Calculated properties

When a (110) film of RhZn (about 10 Å thick) is calculated with r2SCAN, the work function is 4.88 eV.

When the Sc₃FeC₄(010) surface in Immm, orthorhombic (10.8-Å-thick slab) is calculated with PBEsol, the work function is 3.72 eV.

We ran HSE06 on the TiV(001) surface in P4/nmm, tetragonal (19.3-Å-thick slab) and found that its work function is 3.35 eV.

We ran r2SCAN on the (001) surface of Ti2VCN2 in I4/mmm (12.7 Å film) and found that its work function is 2.99 eV.

When a (101̄0)-oriented slab of HfZr₂C₃ (film thickness ~11 Å, {211}-oriented with respect to the parent cubic axes, Si in place of the outermost C) is calculated with HSE06, the work function is 4.20 eV.

When the IrRh₃(100) surface in I4/mmm, tetragonal (9.5-Å-thick slab) is calculated with LDA, the work function is 5.58 eV.

When the Ti₄TaRu₃Al₂(110) surface in P4mm, tetragonal (8.5-Å-thick slab) is calculated with HSE06, the work function is 4.54 eV.

We ran HSE06 on the (11-20) surface of Ag3Al in P-6m2 (4.3 Å film) and found that its work function is 4.42 eV.

When the TiNb(110) surface in I4/mmm, tetragonal (11.4-Å-thick slab) is calculated with vdW-DF2, the work function is 3.89 eV.

When a (101̄0)-oriented slab of La₃CoAl₃Si₂ (thickness ≈ 12 Å, indices referred to the ordered cell, Lu substituted for the outermost La) is calculated with HSE06, the work function is 3.54 eV.

We ran PBEsol on the Cr₂TeO₆(001) surface in P4₂/mnm, tetragonal (4.6-Å-thick slab) (remark: doubtful) and found that its work function is 5.08 eV.

We ran HSE12 on the Ag₂Zn₈Ga(100) surface in C2/m, monoclinic (6.7-Å-thick slab) and found that its work function is 4.35 eV.